hybrid DFT (HSE06) predicts that strontium hafnium tin oxide (Sr24Hf5SnO36) (space group P-3, #147) has a computed bandgap of 5.2 eV.
r²SCAN+rVV10 gives TlNdTe2 (space group R-3m) (remark: 4f levels left out) a computed bandgap of 0.7 eV.
hybrid DFT (HSE06) predicts that Sr3Ga3Ge2NbO14 (space group P321, #150) has a computed bandgap of 5.2 eV.
hybrid DFT (HSE06) predicts that MgCdSi2As4 (space group I-4, #82) has a computed bandgap of 1.9 eV.
hybrid DFT (HSE06) predicts that Cu2BeSiTe4 (space group I-4) has a computed bandgap of 1.3 eV.
hybrid DFT (HSE06) gives NdBiOS2 (space group P4/nmm) (remark: 4f levels left out) a computed bandgap of 1.2 eV.
DFT (r2SCAN) gives barium cobalt niobium oxide (Ba8CoNb7O28) (space group Cm, #8) a computed bandgap of 0.9 eV.
hybrid DFT (HSE06) gives CuC6N4H6 (space group P21/c) a computed bandgap of 3.0 eV.
DFT (r2SCAN) predicts that MgAl2GeN4 (space group I-42m, #121) has a computed bandgap of 4.0 eV.
r²SCAN+rVV10 predicts that Zn(C4H6N2)(HPO3) (space group P2_1/c, #14) has a computed bandgap of 4.8 eV.
HSEsol gives LuIn31Se32S16 (space group Cm) a computed bandgap of 2.3 eV.
hybrid DFT (HSE06) gives MgPbP2 (space group I-42d) a computed bandgap of 1.1 eV.